ZrV2Nb2N5 [Imm2]
functional: GGA-PBEsol
formation energy: -1.27 eV/atom

cotunnite-type CaF2
functional: GGA-PBE
calculated band gap: 7.78 eV
expt.: CaF2 (Fm-3m): band gap = 12.6 eV

HfMn6Sn4Ge2 [P6/mmm]
functional: PET-OMat-S (machine-learned potential)
bulk modulus: 100 GPa

Zr2CS MAX phase [P63/mmc]
functional: LDA
density of states within about 0.2 eV of the Fermi level: 0.218 states/eV per atom

WGeNi [I4mm]
functional: GGA-PBE
volume: 14.1 Å³/atom

Zr3GeO8 [Cmmm]
functional: GGA-PBEsol
formation energy: -2.97 eV/atom

WS2 [P63/mmc], (0001)-plane biaxial strain: +1%
functional: PBE+D3(BJ)
static dielectric constant: 11.7

CdZnSeTe [P3m1]
functional: LDA
volume: 27.6 Å³/atom